Simulation summary

H-free amorphous silicon oxycarbide with 9 at.% C (Si$_{42}$C$_{10}$O$_{64}$ model), reaction Si-O + HBr → Si-Br + H-O of one molecule with one Si-O bond, at the transition state for a single 1.67 Å bond picked because its product lies low, with 4 O on the attacked Si and 2 Si on the leaving O at 133° to the bond by r²SCAN+rVV10 (remark: the glass is a bond-switching model) → imaginary frequency ω$_i$ of the unstable mode in an otherwise rigid glass 109 cm^-1, distance between the attacked Si and the leaving O 1.84 Å, Si(attacked)–Br(molecule) distance 2.92 Å, Br(molecule)–H(transferred) distance 1.75 Å, leaving O–transferred H separation 1.14 Å
(001) facet of monoclinic ZrO$_2$ hydroxylated to 7.5 bridging OH sites per nm², gain peak (mostly the O-H stretch of weakly hydrogen-bonded OH bonded to two Zr) in the infrared difference spectrum (after less before, reacting groups only, field normal to the surface, 20 cm-1 line width) of the step O-H* + MoO2Cl2 → O-MoO2Cl* + HCl, A$_{cell}$ = 1.1 nm² by r²SCAN+rVV10 (remark: such values missed their lab check in r2SCAN+rVV10; the product may have lower forms) → harmonic normal-mode frequency 3709 cm^-1
reaction Ni(CH2CHCH2)(Cp)* → Ni(cyclo[CCHCHCHCH])(CH2CHCH2)* + H* on Ni-terminated δ-Ni2Si(100) (axes b < a < c) precovered with 22.9 Ni per nm², lateral cell area: 1.05 nm² by rev-vdW-DF2 (remark: this method missed its lab check on clean surfaces' barriers; an adsorbate's ring lies on the surface, and has nearly left its metal; an adsorbed state may be short-lived; the program warned about an electronic state) → forward activation barrier from the adsorbed reactant 0.71 eV
sapphire (Al$_2$O$_3$), $\mathrm{Ge_{Al}}$-$\mathrm{La_{Al}}$ complex, charge 0, spin 1/2, about C1 symmetry, nucleus: O with 3 Al at 1.84 to 1.98 Å, 1 Ge at 2.15 Å and 1 La at 2.82 Å, 2.15 Å from the atom with the most spin by r²SCAN on HSE06 geometries (remark: this charge is never the stable one) → C$_Q$(¹⁷O) 1.70 MHz, net unpaired spin inside the atomic Voronoi polyhedron 0.140 electrons
alpha-quartz SiO$_2$ (P3$_2$21), $\mathrm{S_{O}}$-$\mathrm{H_{i}}$ complex, net spin moment: 1 μB for charge +2, 0 μB for charge +1, metastable defect configuration for charge +1 by HISS (remark: the same atoms are lower as another defect; the pair isn't bound at some charges; such barriers missed their lab check, and real ones can be far lower) → classical barrier to hole trapping by the defect in charge state +1, from configuration-coordinate curves 0.02 eV, non-radiative hole-capture barrier by Marcus theory, starting from charge state +1 0.02 eV
uncovered (110) surface of TiO$_2$ with the rutile structure, ordered monolayer of the phosphonic acid C11H25O3P (R-PO(OH)2 → RPO3H* + H*, R = undecyl, H* on a surface anion) by optB88-vdW on rev-vdW-DF2 geometries (remark: this kind of calculation missed its lab check; sensitive to the slab's thickness; at one density or more, not every molecule is bonded to the surface; at one density or more, protons moved, so the layer isn't quite the equation's product) → most stable coverage by energy per molecule (among 2.61, 3.49 and 5.23) 2.61 molecules/nm²
amorphous In-Ga-Zn-O (In:Ga:Zn = 1:4:1), O atom (neighbours Ga at 1.91 Å (which has 5 O), Ga at 1.97 Å (5 O), In at 2.12 Å (6 O)), quenched structure 8, no defects, broadening of 1 eV, energy axis shifted so the ZnO peak matches experiment by LAK with a full core hole on r²SCAN geometries (remark: such values missed their lab check; a learned potential made the glass) → O K-edge absorption onset at a cross section of 0.25 Mb 532.12 eV, O K-edge XAS intensity-weighted average energy (IWAE, 528–548 eV) 538.78 eV, oxygen K-edge absorption peak energy (1st of 2 peaks) 533.8 eV, E$_{peak}$ (O K-edge XAS, 2nd of 2 peaks) 541.8 eV
Si(111):F (1 F per top Si), etch step Cl2(g) → Cl (on a further Si) + Cl (on a further Si), with the surface's Si-Si and Si-Si parted, and Si-F formed (the first reaction of Cl2 near the Si-Si back bond of (*Si)SiF3; once the site has reacted with 2 F2), 1.15 nm² slab model by HSE06-D3(BJ)//r²SCAN+rVV10 (remark: not checked against measurements; a ligand bridges two atoms, which the equation doesn't show; an adsorbed atom starts beneath the surface) → reaction energy from separated reactants to product -0.33 eV
AlRh (Pm$\bar{3}$m), argon trapped by the rhodium vacancy, Ar with 8 Al and 6 Rh neighbors by RPBE on rescaled r²SCAN geometries (remark: not checked against measurements; the small cell strains the interstitial, raising its energy) → binding energy E$_b$ between the vacancy and the Ar interstitial (zero-point vibrations omitted, positive if binding is favourable) 5.85 eV, zero-point-corrected vacancy binding energy E$_{bind}$ of interstitial Ar (ZPE from r2SCAN, positive when binding is favorable) 5.87 eV
first-order saddle point on the gas-phase ligand-exchange pathway from BCl$_2$CH$_2$CH$_3$ + Zn(C$_2$H$_5$)$_2$ to BCl(CH$_2$CH$_3$)$_2$ + Zn(C$_2$H$_5$)Cl, on the singlet surface by ωB97X-D3(BJ) → magnitude of the imaginary wavenumber 260 cm^-1, Cl···Zn separation in the additional bonding contact between the reactants 2.77 Å, Mayer bond order of the additional Cl–Zn bond between the two reactants 0.15, q$_{Hirshfeld}$ (first reactant fragment) -0.03 e
bare monoclinic HfO2(001), Ru atom (bonded to 4 O, and to O of the surface) of intact adsorbed RuO4, coverage 0.95 per nm² by r²SCAN on r²SCAN+rVV10 geometries (remark: the surface is metastable, as it has a lower form; a bond of the surface opens) → Bader charge on Ru in the ground state 1.95 e
silicon oxidation by aqueous H$_2$SO$_5$ in the cluster approximation (Si-Si bond of SiH(OH)$_2$-SiH$_3$), microsolvated by 3 additional waters, 1 M etchant with its components preassociated, oxidation in a single step by ωB97M-V/C-PCM//B3LYP-D4 (remark: this method missed its lab check) → free energy of the pre-reaction complex with respect to the isolated reactants at 25 °C 18.8 kJ mol⁻¹, ΔG‡ relative to separated reactants for 2 Si-O bonds forming, Si-Si bond breaking, O-O bond breaking and 3 H transfers, 25 °C 79.6 kJ mol⁻¹, G$_{rel}$ of the product complex (25 °C, reference: infinitely separated reactants) -547.8 kJ mol⁻¹